| Crystal | Symmetry | Case | Theory | Remark | Result |
|---|---|---|---|---|---|
| InSbS | C2/m | neutral Va_In, In-rich growth conditions | r2SCAN+rVV10 | - | formation energy of the unrelaxed defect 3.99 eV |
| HfZrO₄ | Pc | Va_O–Sr_Hf pair, alloy in an ordered configuration | r2SCAN | - | metastable E(+/0) - E_VBM 0.08 eV; metastable E(2−/3−) - E_VBM 4.59 eV; metastable E(3−/4−) - E_VBM 4.51 eV |
| L-SbOF | - | (001) surface, Sb termination above O | r2SCAN+rVV10 | - | mean in-plane tensile surface stress 0.0 N/m |
| beta-Si3N4 | P63/m | C on Si's site next to interstitial O | PBE0 | C_Si–O_i(+2) can rearrange into a lower defect; C_Si–O_i(0) can rearrange into a lower defect; C_Si–O_i can rearrange into a lower defect; the host may rearrange around C_Si–O_i(+2) | E(2+/0) - E_VBM 0.46 eV |
| RhSnS | P2₁/c | As_S | HSE06 | - | acceptor ionization energy (0/−) 0.00 eV; E_CBM - E(0/−) 0.55 eV |
| HfO2 | - | Br migration by the interstitial mechanism, polar orthorhombic, charge +1 | HSE06 | this method missed its lab check | energy barrier to migration along [1 0 0] 1.30 eV |
| Na2AuBi | Cmcm | (110) surface, ending in half a plane of Na over Bi | r2SCAN+rVV10 | - | surface formation energy 0.41 J m-2 |
| MnCo₃Al₂ | P3̄m1 | (101̄1) surface, a half layer of Mn₂Al termination above 3 Co | r2SCAN | - | outward shift δz of outer Mn atoms with respect to mid-slab 0.00 Å; outward shift δz of outer Al atoms with respect to mid-slab -0.05 Å |
| Ba2CaMoO6 | Fm-3m | O vacancy | r2SCAN with HSE06 band edges | further charges may be stable; The perfect crystal gains by a distortion that a defect or a carrier set off in another calculation, so it is probably unstable at 0 K, and these numbers are for the undistorted form | emission FWHM at 300 K for hole capture in charge state +1 0.62 eV |
| ZnGe0.375Si0.625P2 | I-42d | random alloy | r2SCAN | - | enthalpy of mixing 1.2 meV atom⁻¹; interaction parameter Ω 0.020 eV per shared site; mass density 3.71 g/cc; departure of the cell volume from Vegard's law (positive if larger) 0.0 % |
| Bi₆SnTe₁₀ | R3̄m | (0001) surface, Te termination above Bi, Te, Bi, Te, Te, Bi, Te and Sn | r2SCAN+rVV10 | - | outward shift δz of outer Te atoms with respect to mid-slab 0.01 Å |
| Ir₂S₃ | Pbcn | vanadium substitutional on Ir | r2SCAN with HSE06 band edges | - | emission FWHM at 300 K for electron capture in charge state 0 0.32 eV |
| 1T-ZrS₂ | P3̄m1 | P_S | r2SCAN+rVV10 with HSE06 band edges | - | zero-phonon line for electron capture in charge state 0 1.11 eV; relaxation energy for electron capture in charge state 0 0.46 eV; mean energy of the phonons coupled to electron capture by a center of charge 0 30 meV; lower limit on the Huang–Rhys factor for electron capture by a center of charge 0 15.2; configuration-coordinate crossing-point barrier for electron capture by the 0 charge state 0.23 eV; emission peak energy for radiative electron capture in charge state 0 0.65 eV |
| Ca₂GaAlO₅ | Ima2 | vacancy-mediated Ca self-diffusion, ion charge: 2, path: the easiest that leads in all three directions | r2SCAN on a learned potential's paths | - | 3D migration barrier 2.56 eV |
| CsUVO6 | P21/c | (021) surface, ending in O (out of CsUV2O9) over CsUV2O8 (out of CsUV2O9) and O, from the bulk band edges | HSE06 | - | ionization energy 7.62 eV |
| Cu2HgSnSe3S | Cm | Al on Sn's site, in the growth that favours it most | r2SCAN with HSE06 band edges | - | formation energy in the 0 charge state with the Fermi level at the valence band maximum 1.01 eV; formation energy in the -1 charge state with the Fermi level at the valence band maximum 1.08 eV |
| hexagonal La2O3 | P-3m1 | C on O's site, site 1a at 0 0 0 | DD-RSH-CAM | further charges may be stable | E(−/2−) - E_VBM 4.46 eV; E_CBM - E(−/2−) 1.86 eV |
| SrBeF₄ | P2₁/c | (111̄) surface, F (out of 3 F) termination above 2 F (out of 3 F) and Sr | r2SCAN | - | surface formation energy 0.50 J m-2 |
| Cu2ZnSiTe2S2 | C2 | (001) surface, ending in half a plane of Zn over Te | r2SCAN | - | outward shift δz of outer Zn atoms with respect to mid-slab -1.56 Å |
| NiRh4Al3 | P4/mmm | (101) surface, ending in half a plane of Al over 2 Rh | r2SCAN | - | vacuum work function 4.43 eV |
| Cs3Y(PO4)2 | P21 | Cs vacancy, site 2a at 0.01 0 0.3, in the growth that favours it most | r2SCAN with HSE06 band edges | further charges may be stable | formation energy in the 0 charge state with the Fermi level at the valence band maximum 1.45 eV; formation energy in the -1 charge state with the Fermi level at the valence band maximum 2.98 eV |
| full-Heusler Ni₂MnAl | - | (100) surface, MnAl termination above 2 Ni and, on the other side, 2 Ni termination above MnAl | r2SCAN | - | mean surface energy γ 2.36 J m-2; average isotropic surface stress (positive = tensile) 2.9 N/m |
| monoclinic ZrO2 | P21/c | interstitial Fe | HSE06 | - | E(+/0) - E_VBM 4.47 eV; donor ionization energy (+/0) 0.78 eV; acceptor ionization energy (0/−) 4.88 eV; E_CBM - E(0/−) 0.37 eV |
| InWO₄ | Cmmm | (010) surface, O termination above InWO₂ | r2SCAN+U | - | magnetic moment within the atomic spheres of the uppermost W atoms 0.47 μB |